1. gaseous IrHCl, name: chlorohydridoiridium: ωB97M-V//ωB97X-D3(BJ) Ir 6s weight in the excess-electron MO of the relaxed anion 50 %, Ir 5d weight in the excess-electron MO of the relaxed anion 46 %, √⟨r²⟩ of the excess-electron orbital at the anion's equilibrium structure 1.6 angstrom